CCSD(T)//ωB97X-D3(BJ) run on the gas-phase dissociative electron attachment e⁻ + 1,4-C6H4F2 → C6H3F2⁻ (SMILES Fc1[c]cc(F)cc1) + H, parent molecule: 1,4-difluorobenzene (remark: not checked against measurements) finished: thermochemical onset at 0 K = 2.90 eV
PBE0-D3(BJ)//ωB97X-D3(BJ) run on gas-phase dissociative ionization e⁻ + InCl2(dmp) → InCl(dmp)⁺ + Cl + 2 e⁻, dmp: 3-dimethylaminopropyl (remark: not checked against measurements) finished: thermochemical onset at 0 K = 9.99 eV
B2GP-PLYP-D3(BJ)//ωB97X-D3(BJ) run on gas-phase negative ion formation via e⁻ + SeO2Cl → SeO2 + Cl⁻ (remark: not checked against measurements) finished: thermochemical onset at 0 K = -3.08 eV
B2GP-PLYP-D3(BJ)//ωB97X-D3(BJ) run on the gas-phase dissociative ionization e⁻ + MnH(CO)2 → Mn(CO)2⁺ + H + 2 e⁻ (remark: not checked against measurements; a ground state's spin is unsure; spin-contaminated) finished: thermochemical onset at 0 K = 8.53 eV
B2GP-PLYP-D3(BJ)//ωB97X-D3(BJ) run on the gas-phase dissociative ionization e⁻ + Mo(C2H4)(CO)4 → Mo(C2H4)(CO)3⁺ + CO + 2 e⁻ (remark: not checked against measurements) finished: thermochemical onset at 0 K = 9.43 eV
CCSD(T)//ωB97X-D3(BJ) run on gas-phase negative ion formation via e⁻ + GaH2(AsH3) → GaH(AsH3) + H⁻ (remark: not checked against measurements) finished: thermochemical onset at 0 K = 1.11 eV
r2SCAN-D4//ωB97X-D3(BJ) run on electron-impact fragmentation of B(O)H gas into the anion BO⁻ and the atomic cation H⁺ (remark: not checked against measurements) finished: thermochemical onset at 0 K = 15.86 eV
B2GP-PLYP-D3(BJ)//ωB97X-D3(BJ) run on gas-phase dissociative ionization e⁻ + Zr(NCO)(OMe)3 → Zr(NCO)(OMe)2 + OCH3⁺ (rearranged) + 2 e⁻ (remark: not checked against measurements) finished: thermochemical onset at 0 K = 12.17 eV
CCSD(T)//ωB97X-D3(BJ) run on electron-induced dipolar dissociation of gaseous CoH(CO) into H⁻ and Co(CO)⁺ (remark: not checked against measurements) finished: thermochemical onset at 0 K = 9.18 eV
ωB97M-V//ωB97X-D3(BJ) run on the gas-phase dissociative electron attachment e⁻ + AlH(NHMe) → Al(NHMe) + H⁻ (remark: not checked against measurements) finished: thermochemical onset at 0 K = 0.88 eV
ωB97M-V//ωB97X-D3(BJ) run on gas-phase dissociative electron attachment e⁻ + La(vinyl)Cl2 → LaCl2 + C2H3⁻ (remark: not checked against measurements) finished: thermochemical onset at 0 K = 2.85 eV
ωB97M-V//ωB97X-D3(BJ) run on gas-phase electron-impact dissociative ionization e + W(CO)4 → W(CO)3⁺ + CO + 2e (remark: not checked against measurements; far from the other functionals) finished: thermochemical onset at 0 K = 9.57 eV